Simulation summary

Compound	Symmetry	Case	Functional	Remark	Result
beta-Ga2O3	C2/m	C on O's site next to Zn on Ga's site, charge +3, on the O site with 3 Ga at 1.84 to 1.94 Å and the Ga site with 4 O at 1.84 to 1.87 Å, atom: O with 1 C at 1.29 Å and 1 Ga at 2.12 Å, 1.3 Å from the defect	HSE06 ΔSCF on r²SCAN geometries	such values missed their lab check	O 1s binding energy shift with respect to the corresponding site in the pristine bulk 2.77 eV; O 1s BE shift referenced to the mean over O sites in the pristine host 2.87 eV
Si–O bond rupture in Si(OH)3-OH on reaction with H3PO4 in aqueous medium	-	4 additional explicit water molecules, 1 M etchant, associative mechanism	B3LYP-D4/C-PCM	this method missed its lab check	Gibbs free energy increase at 25 °C between the two points that define the ωB97M-V barrier 58.3 kJ/mol
amorphous In-Ga-Zn oxide (In:Ga:Zn = 2:1:1)	-	O atom (bonded to 1 In and 2 Ga; 2.84 Å from the defect) at interstitial H (charge -1; as H on metal; nearest metals In at 1.8 Å, Ga at 1.9 Å, Ga at 2.7 Å, Ga at 3.2 Å and In at 3.2 Å)	r2SCAN	not checked against measurements; a learned potential made the glass; the structure isn't a minimum in HSE06; usually not the lowest form at this charge; includes a lasting rearrangement of the glass; without the cell's charged background, about 0.2 eV higher per unit of positive charge; with the core hole its sign may differ	initial-state contribution to the O 1s binding energy shift from the average over O atoms in the defect-free film -0.16 eV; ΔEB(O 1s, initial state) with respect to the same site in the defect-free cell 0.09 eV
hydroxylated hexagonal La2O3(0001) with a surface OH concentration of 10.0 × 10¹⁴ cm⁻²	-	In atom (in C2H6In; bonded to 2 C, and to 2 O of the surface) of the adsorbed product of the step O-H* + InMe3 → O-InMe2* + CH4, coverage = 0.83/nm2	r²SCAN+rVV10	one of several forms of this termination; the surface is metastable, as it has a lower form; the product may have lower forms	min. In-C bond distance 2.18 Å; largest bond length d(In–C) 2.19 Å; shortest In–O bond length to the surface 2.11 Å; maximum In–O bond distance to the substrate 2.16 Å; height z (z = 0 at the top heavy atom of the adsorbate-free surface) 1.1 Å
wurtzite BeO	P63mc, No. 186	complex formed by a Li-for-Be substitution and a Li-for-Be substitution, most stable geometry for each charge state	HSEsol	not checked against measurements	V_rel (q = 0) 11.0 Å^3; formation energy sensitivity to equibiaxial tensile strain in the (001) plane for the defect with charge 0, ∂E_form/∂ε -206 meV/%; dE_f/dε for uniaxial stress ∥ [100] (ε > 0 in tension, q = 0, min. over orientations) -150 meV/%; dE_f/dε for uniaxial stress ∥ [100] (ε > 0 in tension, q = 0, max. over orientations) 37 meV/%
amorphous Ga-Zn-O with Ga:Zn = 2:1	-	O atom (bonded to 2 Ga at 1.78 to 1.79 Å), non-defective cell, melt-quench realization 4	r²SCAN with semicore states	such values missed their lab check; a learned potential made the glass	nuclear quadrupole coupling constant C_Q of ¹⁷O 4.47 MHz
amorphous In-Ga-Zn-O (In:Ga:Zn = 2:3:1)	-	O atom (bonded to 1 In, 2 Ga and 1 Zn; 2.76 Å from the defect) at an O vacancy holding two H (charge +2; as one H on metal and a hydroxyl; the missing O was bonded to 2 In and 1 Ga; nearest metals Ga at 1.8 Å, In at 2.1 Å, In at 2.5 Å, Ga at 2.9 Å and Zn at 3.1 Å)	HSE06 on r²SCAN geometries	such values missed their lab check; a learned potential made the glass	nuclear quadrupole coupling constant C_Q of ¹⁷O 3.31 MHz
BH3(a) → BH2(a) + H(a) on the Mo(321) surface with a preadsorbed bromine density of 7.2 atoms/nm²	-	periodic surface cell of 1.11 square nanometres	rev-vdW-DF2	not checked against measurements	reaction energy E_rxn, non-interacting separate adsorbates -0.49 eV
amorphous In-Ga-Zn-O (In:Ga:Zn = 1:3:6)	-	Zn atom (neighbours O at 1.93, 1.93, 2.07 and 2.09 Å; nearest metal Zn at 2.71 Å; 3.06 Å from the defect) at interstitial H (charge +1; as a hydroxyl; nearest metals Zn at 2.5 Å, Ga at 2.7 Å, In at 2.8 Å, Zn at 3.0 Å and Zn at 3.1 Å)	HSE06 ΔSCF on r²SCAN geometries	not checked against measurements; a learned potential made the glass; without the cell's charged background, about 0.2 eV higher per unit of positive charge	EB(Zn 2p) − ⟨EB(Zn 2p, defect-free film)⟩ 0.63 eV
first transition state in the aqueous cleavage of the Si-H bond of Si(SiH3)2(OH)-H (a cluster model of silicon) by water (helped by NH3)	-	3 further explicit waters, etchant at 1 mol/L, associative path; at this point: Si-O forms and H transfer	B3LYP-D4/C-PCM	-	length of the Si–H bond to the leaving group 1.477 Å; magnitude of the imaginary frequency ν‡ 905 cm-1; incipient Si–O bond length 2.354 Å; forming bond–leaving group bond angle 76 °
inverse spinel Zn2SnO4	P4122, No. 91	As-for-O substitution, 8d site, nearest neighbors 3 Zn + 1 Sn, mean bond length 2.04 Å	HSE06	a charge may not be stable; the host's gap may be too narrow; not checked against measurements	E(3+/2+) - E_VBM 2.00 eV; E_CBM - E(3+/2+) 1.31 eV; E(2+/+) - E_VBM 2.02 eV; E_CBM - E(2+/+) 1.29 eV
amorphous HfO2 with a surface fluorine density of 6.7 nm⁻²	-	Cl atom (bonded to Mo; one of 2 alike) of intact adsorbed MoO2Cl2, coverage = 0.84/nm2	r²SCAN on r²SCAN+rVV10 geometries	one small patch, and a learned potential made the glass; the surface is metastable, as it has a lower form; at best metastable, as a reacted form is lower	ground-state partial charge on Cl from Bader analysis -0.42 e; range of initial-state Cl 2p3/2 core-level shifts among like atoms (max − min) 0.17 eV